Computed values

Task: estimate the r²SCAN result for the point defect Ar_i in monoclinic Al7 N8 Sc1 in Cm (atomically ordered alloy).
Answer: argon Bader net charge at a total defect charge of +1 -0.15 e and argon Bader net charge at a total defect charge of 0 -0.22 e

Task: estimate the r²SCAN result for the point defect Ar_i in Hf1 O4 Zr1 in P-1 (atomically ordered alloy) (remark: this charge state isn't settled).
Answer: argon Bader net charge at a total defect charge of -1 -0.11 e